r²SCAN+rVV10 gives a top In atom (originally bonded to 5 O) carrying 3 Cl and 1 en (the surface has 3 H on its O atoms; en = ethylenediamine) on bare bixbyite In2O3(111) (1.78 nm² cell) (remark: a state may be metastable) a Bader charge of the In atom of 1.78 e, a total Bader charge of the ligands of -1.71 e, an outward displacement of the In atom of 2.63 Å, a length of the In atom's shortest bond to the surface of 2.18 Å and a number of the In atom's remaining bonds to the surface of 1.